Simulation summary

Calculations on P$_{\mathrm{Ga}}^{0}$ (site 3 of 3) in Al$_5$Ga$_3$N$_7$P (space group No. 156) (48-atom host supercell) with r²SCAN+D3(BJ) yield a calculated E$_{LUMO}$ − E$_{HOMO}$ of 0.000 eV.
With r2SCAN, we obtain for Mo$_{\mathrm{Ta}}$ in Ca$_2$Ta$_2$O$_7$ (calcium pyrotantalate) (space group No. 12) (1 out of 6) (remark: doubtful: two programs disagree under PBEsol) a largest on-site spin moment of 0.511 μB.